formula  space group  functional  remark  surface energy [J/m²]
W$_{26}$C$_{27}$ (013) surface  Amm2  DFT (r2SCAN)  -  3.6
MgAl$_3$SnN$_5$ (312) surface  I-4  DFT (r2SCAN)  may be polar  2.6